Calculations on BaCu2HfSe4 (space group I222) with r2SCAN+SOC yield a mean electron mass of 0.55 m_e.
Calculations on the (110) surface of Sr2SnO4 (space group Cmce) (5.2 Å film) with r2SCAN+D3(BJ) yield an electron affinity of 2.0 eV.
Calculations on AuAgCs6O2 (space group #187) with vdW-DF-cx yield a volume of 36 Å³/atom.
Calculations on the (11-20) ZrSc2N2 surface (space group #166) (6.4 Å film) with r²SCAN yield a mean distance to the nearest neighbour of 2.109 Å, a distance between the film's outermost nuclei of 4.881 Å and a shortest distance between two atoms of 2.012 Å.
With HSE06, we obtain for the (10-10) surface of ScRuIn (space group P-62m) (10.9 Å film) (remark: doubtful: it includes the strain energy of another functional's geometry) a surface energy of 1.5 J/m2.
Calculations on AgY3Mg2 (space group #123) with PBEsol yield a volume of 25 Å³/atom.
Calculations on a neutral manganese vacancy defect in a sheet of Mn3RhTe8 (36-atom cell, from the pure elements) with MACE-MPA-0 (machine-learned potential) (remark: doubtful) yield a defect formation energy of 1.9 eV.
With PBEsol, we obtain for the (101) ZnTi surface (space group #123) (18.0 Å film) a density of states within about 0.2 eV of the Fermi level of 1.197 states/eV per atom.